1. monoclinic ScP₅ (P2₁/m, No. 11): r²SCAN Sc a-axis RMS displacement at 298 K 0.088 Å, rms displacement u_rms of Sc along [010] at T = 298 K 0.078 Å, rms vibrational amplitude of scandium in the c direction at 298 K 0.077 Å, P a-axis RMS displacement at 298 K 0.080 Å, rms displacement u_rms of P along [010] at T = 298 K 0.079 Å, rms vibrational amplitude of phosphorus in the c direction at 298 K 0.079 Å
2. orthorhombic EuRbI₃ (Cmcm, No. 63): r2SCAN+rVV10 I a-axis RMS displacement at 298 K 0.169 Å, rms displacement u_rms of I along [010] at T = 298 K 0.179 Å, rms vibrational amplitude of iodine in the c direction at 298 K 0.180 Å